{"compound": "HfMo2(100) on top of Gd2Ti2O7(100)", "method": "r²SCAN+rVV10", "shortest distance across [Å]": 2.03, "interface dipole [eV]": 1.00}